crystal & symmetry & functional & energy of formation [eV/atom] \\
\hline
ScTi3N4 & Cmmm & PET-OMat-S (machine-learned potential) & -1.83 \\
HfZr2Se3Te3 & Cm, #8 & r2SCAN+rVV10 & -1.29 \\